DFT results

According to BEEF-vdW, Bi at the Ge position in SrCuPtGe<sub>2</sub> in I-4m2, tetragonal (1-in-10 replacement) has a substitution energy of 0.21 eV.

According to r2SCAN+D3(BJ)-ATM, Ga at the Al position in a sheet of AlAsSiS (1-in-12 replacement) has a substitution energy of 0.50 eV.

At the PET-MAD-S 1.6 (machine-learned potential) level, Zr substituting for Ta (site 2 of 2) in Ta3W4Mo in P4/mmm (1 in 12) shows a substitution energy of 0.60 eV.

At the MS-PBEl level, Cr substituting for Mn in Cu2Sb-type MnAlGe in P4/nmm (1 in 8) (remark: doubtful: it includes the strain energy of another functional's geometry) shows a substitution energy of 0.20 eV.